Computed values

Formula & Symmetry & Case & Functional & Remark & Result & observed \\
\hline
orthorhombic PtSi & - & - & DFT (LDA) & - & density of electronic states g(E) within roughly 0.2 eV on either side of the Fermi level 0.223 states/eV per atom & - \\
MnNiP & P$\bar{6}$2m, No. 189 & - & PBE+rVV10L & - & density of electronic states g(E) within roughly 0.2 eV on either side of the Fermi level 0.641 states/eV per atom; spin polarisation in the vicinity of the Fermi level -55.45 %; largest single-site spin moment (m$_{max}$) 2.420 Bohr magnetons & - \\
CeDyFe$_2$Si$_2$ & P4mm, No. 99 & under biaxial strain of +1% in the (001) plane, other dimensions fixed & DFT-PBEsol & - & density of electronic states g(E) within roughly 0.2 eV on either side of the Fermi level 1.778 states/eV per atom; spin polarisation in the vicinity of the Fermi level -58.77 %; largest single-site spin moment (m$_{max}$) 4.689 Bohr magnetons; energy relative to the unstrained structure 2.755 meV/atom; average in-plane normal stress (+ tensile, − compressive) 2.716 GPa & - \\
Ga$_2$GeTe$_4$ & R$\bar{3}$m, No. 166 & +2.4% (0001) biaxial strain & rev-vdW-DF2 & - & density of electronic states g(E) within roughly 0.2 eV on either side of the Fermi level 0.460 states/eV per atom; average in-plane normal stress (+ tensile, − compressive) 1.215 GPa & - \\
L10 FeNi & P4/mmm, No. 123 & ε_[100] = +1.5%, uniaxial & DFT-PBEsol & - & density of electronic states g(E) within roughly 0.2 eV on either side of the Fermi level 0.648 states/eV per atom; mean Fermi speed 4.541 10⁵ m/s; spin polarisation in the vicinity of the Fermi level -36.44 %; largest single-site spin moment (m$_{max}$) 2.558 Bohr magnetons & unstrained Fe0.5Ni0.5 (alloy, Fm-3m): ordered moment = 2.54 μB (single crystal, for Fe, 300 K, disordered, neutron scattering) \\
Ni3AgIn6 & P3m1 & -3.6% biaxial strain in the (11-20) plane, other dimensions held & DFT-PBEsol & - & density of electronic states g(E) within roughly 0.2 eV on either side of the Fermi level 0.247 states/eV per atom; average in-plane normal stress (+ tensile, − compressive) -10.73 GPa & - \\
CuNb & Pm$\bar{3}$m, No. 221 & - & RPBE & doubtful & density of electronic states g(E) within roughly 0.2 eV on either side of the Fermi level 0.664 states/eV per atom & - \\
MnMoB2 & I-4m2 & - & DFT-PBEsol & - & density of electronic states g(E) within roughly 0.2 eV on either side of the Fermi level 0.350 states/eV per atom; spin polarisation in the vicinity of the Fermi level -24.13 %; largest single-site spin moment (m$_{max}$) 1.766 Bohr magnetons & - \\